Computed values

Ca3AuAl3Sn2 [P-62m] / r²SCAN / interband ε2 (3 eV): 15 / interband ε2 (5 eV): 4.9
EuB8O11(OH)4 [P21] / r²SCAN / electrons per atom (filled shells, Eu 5d): 0.6 / band centre from the valence band top (filled shells, Eu 5d): -7.48 eV / electrons per atom (filled shells, Eu 4f): 7.0 / band centre from the valence band top (filled shells, Eu 4f): -0.09 eV / electrons per atom (filled shells, H 1s): 0.2 / band centre from the valence band top (filled shells, H 1s): -10.46 eV
Au2AlSn [P2_1/m] / r²SCAN / elastic constant (C46): -0.7 GPa
CaBi(BF4)F6 [P2_1/c] / r²SCAN / electron density of states mass: 1.7 m_e / effective density of conduction states at 300 K: 5.4e+19 per cm³ / distance to the next conduction band: 0.22 eV / hole mass: 28 m_e / hole density of states mass: 15 m_e / effective density of valence states at 300 K: 1.4e+21 per cm³
MgPtAu [Cmcm] / r²SCAN / formation energy: -0.57 eV per atom
Hf3CSb [Cmcm] / r²SCAN / unscreened plasma energy of free electrons: 3.41 eV / least unscreened plasma energy over polarisations: 2.55 eV / lowest plasmon: 18.76 eV / sunlight absorbed by an opaque piece: 49 % / daylight through a 10 nm film: 31 % / width of hyperbolic range: 0.00 eV
barium metavanadate [C2/m] / r²SCAN shifted to the HSE06 gap / refractive index at 589 nm (nearly perpendicular to the ab plane): 2.21 / refractive index at 589 nm (along b): 2.22 / refractive index at 589 nm (at 5° from a): 2.35
Cs3Na2AgF9 [P-3m1] / r²SCAN / magnetic moment: 0.07 μB per atom
Cu2AgAu6 [C2/m] / r²SCAN / states at the Fermi level per eV per atom of its element (Cu 3d): 0.10 / states at the Fermi level per eV per atom of its element (Ag 4d): 0.050 / states at the Fermi level per eV per atom of its element (Au 5d): 0.079
BiPt2Te2 [P6_3/mmc] / r²SCAN+rVV10 / volume: 24.1 Å³ per atom
Zr5N6 [C2/m] / r²SCAN / absorption of a small sphere in water (400 to 700 nm): 12 μm²/μm³ / absorption of a small sphere in water (700 to 1350 nm): 24 μm²/μm³
CrTiO4 [C2/m] / r²SCAN+U shifted to the HSE06 gap / calculated onset above band gap: 0.16 eV / onset of direct absorption at 10 per μm: 2.34 eV / direct absorption at 589 nm: 0.00 per μm / efficiency of an ideal solar cell 0.5 μm thick by direct absorption: 16.0 %
VMoAs2 [Pmc2_1] / r²SCAN / formation energy: -0.45 eV per atom
AgPdTe4 [C2/m] / r²SCAN+rVV10 / elastic constant (C44): 12.4 GPa / elastic constant (C55): 18.5 GPa / elastic constant (C66): 40.4 GPa / elastic constant (C15): -1.7 GPa / elastic constant (C25): -0.2 GPa / elastic constant (C35): -0.4 GPa
Cs4OF2 [Pbam] / r²SCAN + SOC / r2SCAN gap with the coupling: 2.45 eV
CsNpCuPo3 [Cmcm] / r²SCAN+rVV10 / largest spin moment within a sphere: 3.58 μB / best other order less best altermagnet: -11 meV per magnetic atom
RaMgGe [P4/nmm] / r²SCAN / permittivity at 633 nm (ε1): 13 / permittivity at 633 nm (ε2): 23
Ba2Mg3Ge4 [C2/m] / r²SCAN / resistivity times mean free path along worst axis: 74.8 ×10⁻¹⁶ Ω m²
HfMnGa [P6_3/mmc] / r²SCAN / field gradient Vzz (Hf): -21.0 ×10²¹ V/m² / field gradient's asymmetry (Hf): 0.15 / quadrupole coupling size (Hf): 1711 MHz / highest NQR line (Hf): 366 MHz / field gradient Vzz (Mn): 7.00 ×10²¹ V/m² / field gradient's asymmetry (Mn): 0.03
Hf5Mn4Zn [P4/mmm] / r²SCAN / mean Bader basin volume (Hf): 15.8 Å³ / mean Bader basin volume (Mn): 18.3 Å³ / mean Bader basin volume (Zn): 18.9 Å³
Rh5SnAs [P4/mmm] / r²SCAN / states at the Fermi level per eV per atom of its element (Rh 4d): 1.05 / states at the Fermi level per eV per atom of its element (Sn 5s): 0.12 / states at the Fermi level per eV per atom of its element (Sn 5p): 0.16 / states at the Fermi level per eV per atom of its element (As 4s): 0.013 / states at the Fermi level per eV per atom of its element (As 4p): 0.33
chromium(II) oxide [Cccm] / HSE / calculated least direct gap: 2.84 eV
Pb2VO(AsO4)2 [P2_1/c] / r²SCAN+U / electrons per atom (filled shells, Pb 6s): 1.9 / band centre from the valence band top (filled shells, Pb 6s): -5.85 eV / electrons per atom (filled shells, Pb 6p): 0.8 / band centre from the valence band top (filled shells, Pb 6p): -4.16 eV / electrons per atom (filled shells, V 3d): 2.9 / band centre from the valence band top (filled shells, V 3d): -3.48 eV
K3SnSe3 [P2_1/c] / r²SCAN+rVV10 / nearest neighbours (Sn–Se): 2.53 Å / nearest neighbours (K–Se): 3.24 Å